Computed values

[LDA on PBEsol geometries] dinickel silicide [Pnma, #62], silicon atoms randomly occupying nickel lattice sites, 12.0 per 100 lattice sites, or 18% of the Ni sites (remark: many defects may have changed form on relaxing; a cell changed shape, which a film might not allow): DOS at EF = 0.41 states/(eV atom)